At the RPBE level, Na2PO8Cl in P3, #143 (-1.5% uniaxial strain along [0001]) (remark: doubtful: it relaxed to a cell whose proportions differ from the given one's by over 8%) shows a theoretical band gap of 0.00 eV.

According to DFT-PBE, HfSnO4 in Cmmm, #65 (+2.4% biaxial strain in the (001) plane) has a theoretical band gap of 2.01 eV.

At the HSE06@PBE level, Al3BN4 in P-43m, #215 (+1.2% biaxial strain in the (001) plane) shows a theoretical band gap of 4.51 eV.

At the HSE06@PBE level, Sr2ZrSnO6 in Pmm2, #25 shows a theoretical band gap of 4.35 eV.